compound & symmetry & functional & calculated minimum direct energy gap [eV] & bandgap calculated with spin–orbit coupling (SOC) [eV] \\
\hline
TeSeO$_{4}$ & Pmmn, no. 59 & r2SCAN+rVV10 & 3.34 & 2.95 \\
Rb$_{2}$WI$_{2}$Cl$_{4}$ & I4/mmm, no. 139 & r2SCAN+U+rVV10 & 1.54 & 1.32 \\